First-principles data

NH₂/NH-terminated β-Si₃N₄(10-10) (4.5 NH₂ nm⁻², 4.5 NH nm⁻²), reaction NH2* + HCOOH → O2CH* + NH3 (surface group's replacement), slab model with a 1.32 nm² lateral cell
functional: transition-state theory on ωB97M-V//r2SCAN+rVV10
remark: not checked against measurements; a barrierless path may exist
log10 of the rate of crossing the barrier in s⁻¹ (from the gas at 1 Torr, per free site, 100 °C): -2.0
log10 of the rate of crossing the barrier in s⁻¹ (from the gas at 1 Torr, per free site, 200 °C): -1.4
log10 of the rate of crossing the barrier in s⁻¹ (from the gas at 1 Torr, per free site, 300 °C): -1.1
log10 of the rate of crossing the barrier in s⁻¹ (from the gas at 1 Torr, per free site, 400 °C): -0.8
log10 of the rate constant of crossing the barrier in s⁻¹ (from the adsorbed state, 100 °C): -1.5
log10 of the rate constant of crossing the barrier in s⁻¹ (from the adsorbed state, 200 °C): 1.4

O1 Zn1 (P6₃mc, no. 186), Sb substituting for O at the I1 intrinsic stacking fault on (0001), net charge -1 e
functional: HSE06 on r2SCAN geometries
remark: not checked against measurements
segregation energy (on the site nearest the fault plane, negative if bound, from the side of the polar fault on which the guest's energy is lower): -0.078 eV
segregation energy (on the lowest site near the fault, negative if bound, from the side of the polar fault on which the guest's energy is lower): -0.086 eV

N2H4 adsorbed on α-cristobalite SiO2(101) with 4.9 single silanols per nm², coverage 0.61 per nm², intact
functional: ωB97M-V//r2SCAN+rVV10
remark: the same calculation in r2SCAN+rVV10 missed its lab check
adsorption energy (negative if bound): -0.83 eV

CH₂CHCHCH₂* → CH₂CHCHCH* + H* on Ru(10-15)
functional: rev-vdW-DF2
remark: not checked against measurements
reaction energy (each species adsorbed separately): 0.27 eV

Si(100)-(2×1), with one H on each dimer atom, etch step (*Si)2(*SiH)SiF + H2O(g) → (*Si)(*SiH)SiF(OH) + *SiH (H2O breaking the Si-Si back bond), 1.18 nm² cell
functional: transition-state theory on rev-vdW-DF2//r2SCAN+rVV10
remark: r2SCAN+rVV10 missed its lab check on barriers
log10 of the rate of crossing the barrier in s⁻¹ (from the gas at 1 Torr, per free site, 25 °C): -14.8
log10 of the rate of crossing the barrier in s⁻¹ (from the gas at 1 Torr, per free site, 250 °C): -7.5
log10 of the rate of crossing the barrier in s⁻¹ (from the gas at 1 Torr, per free site, 600 °C): -3.5
log10 of the rate constant of crossing the barrier in s⁻¹ (from the adsorbed state, 25 °C): -9.6
log10 of the rate constant of crossing the barrier in s⁻¹ (from the adsorbed state, 250 °C): -0.6
log10 of the rate constant of crossing the barrier in s⁻¹ (from the adsorbed state, 600 °C): 4.1

a-InGaZnO (In:Ga:Zn = 1:2:1), O atom (bonded to 1 Ga and 3 Zn; 3.48 Å from the defect) at interstitial H (charge +1; as a hydroxyl; nearest metals Zn at 2.3 Å, Ga at 2.5 Å, In at 2.7 Å, Zn at 2.8 Å and Ga at 3.0 Å)
functional: LAK on r2SCAN geometries
remark: such values missed their lab check; a learned potential made the glass; includes a lasting rearrangement of the glass
quadrupole coupling C_Q of ¹⁷O: 1.34 MHz

Gd- and F-doped o-Hf₀.₅Zr₀.₅O₂ (Pca2₁), Gd on 6.25% of cation sites and F on 3.12% of anion sites, mechanically free, single Hf₁₅Zr₁₅Gd₂O₆₂F₂ SQS, monodomain, long axis as 1, polarization as 3, sign of P taken from the fluorite reference
functional: r²SCAN
remark: not checked against measurements
piezoelectric constant e33: -1.36 C/m²
piezoelectric constant e31: -1.80 C/m²
piezoelectric constant e32: -1.62 C/m²
piezoelectric constant e15: -0.30 C/m²
piezoelectric constant e24: 0.68 C/m²

reaction Mo(N(CH3)2)3(NH3)* → Mo(N(CH3)2)2(NH3)* + N(CH3)2* on Mo/N-terminated β-Mo2N(001)
functional: optB88-vdW//rev-vdW-DF2
remark: the same calculation in rev-vdW-DF2 missed its lab check
activation barrier from the adsorbed reactant: 0.15 eV

the gas-phase dissociation Ni(NMe2) → Ni + NMe2
functional: PBE0-D3(BJ)//ωB97X-D3(BJ)
remark: not checked against measurements; the double hybrid and the other functionals disagree
bond dissociation energy at 0 K: 2.08 eV

rock salt AlN with Be on 2.08% of the cation sites and O on 2.08% of the anion sites, stress-free, one quasi-random Al47BeN47O cell
functional: r2SCAN+rVV10
mean Bader charge of Al: 2.55 e
mean Bader charge of Be: 1.75 e
mean Bader charge of N: -2.55 e
mean Bader charge of O: -1.79 e

bare NiO(100), etch step *Ni + *OH + HCl(g) → *Ni-Cl + H2O(g) (HCl turning OH into H2O; once the site has reacted with 1 HCl), 1.38 nm² cell
functional: transition-state theory on r2SCAN+rVV10
remark: not checked against measurements; a barrierless path may exist; no Hubbard U
log10 of the rate of crossing the barrier in s⁻¹ (from the gas at 1 Torr, per free site, 250 °C): 2.6
log10 of the rate of crossing the barrier in s⁻¹ (from the gas at 1 Torr, per free site, 600 °C): 2.8
log10 of the rate constant of crossing the barrier in s⁻¹ (from the adsorbed state, 25 °C): 2.3
log10 of the rate constant of crossing the barrier in s⁻¹ (from the adsorbed state, 250 °C): 6.8
log10 of the rate constant of crossing the barrier in s⁻¹ (from the adsorbed state, 600 °C): 9.2

the gas-phase reaction HfCl4(NH3) → HfCl4 + NH3
functional: r2SCAN-D4//PBE0-D3(BJ)
remark: not checked against measurements
bond dissociation enthalpy at 298 K: 92.0 kJ/mol

a-InGaZnO₄ (low density, 5.53 g/cc), O atom (bonded to 4 In; 3.62 Å from the defect) at an O vacancy holding one H (charge +1; as H on metal; the missing O was bonded to 1 In and 2 Zn; nearest metals Zn at 1.5 Å, Zn at 1.6 Å, In at 2.5 Å, Ga at 2.9 Å and Zn at 3.4 Å)
functional: r²SCAN
remark: not checked against measurements; a learned potential made the glass; without the cell's charged background, about 0.2 eV higher per unit of positive charge; with the core hole its sign may differ
initial-state O 1s binding-energy shift (relative to its element's mean in the defect-free film): -0.01 eV
initial-state O 1s binding-energy shift (relative to the same atom without the defect): 0.12 eV

polar Pca2₁ phase of Hf₀.₅Zr₀.₅O₂ with 18.8 cat.% Fe and compensating vacancies on 4.69% of O sites, zero stress, single Hf₁₃Zr₁₃Fe₆O₆₁ SQS, homogeneous polarization switching via Pbcm, O ions crossing the cation planes
functional: GGA-PBEsol
remark: the same calculation in r2SCAN+rVV10 missed its lab check; an electronic state is unsure; real films switch at far lower fields
intrinsic coercive field from the path's steepest slope (forward): 12.7 MV/cm
intrinsic coercive field from the path's steepest slope (backward): 11.3 MV/cm

substitutional Cl at the O site in amorphous Ga₂O₃, O site originally coordinated by three Ga at 1.86, 1.86 and 1.91 Å, Fermi level at the CBM, relative to ½Cl₂ and ½O₂
functional: DD-PBE0
remark: a learned potential made the glass; not checked against measurements; one site in one model
formation energy (charge +1): 4.34 eV

CuAu-I GaAlAs₂, Zr_Ga, chemically ordered alloy
functional: DD-RSH-CAM
remark: less sure for a partly filled d or f shell; a charge may not be stable; this method missed its lab check
transition level above valence band (0/-1): 2.00 eV
transition level below conduction band (0/-1): 0.03 eV